Computed values

Compound, Symmetry, Functional, Remark, Mixing energy relative to YBi and YSb in the Fm3̄m structure [meV per atom]
Y₂BiSb, P4/mmm, DFT-PBEsol, doubtful: it includes the strain energy of another functional's geometry, 4.676